Calculated properties

r2SCAN+rVV10 gives BiGaS<sub>3</sub> (P2<sub>1</sub>/c) (element: S) a surface V_S formation energy of 2.60 eV.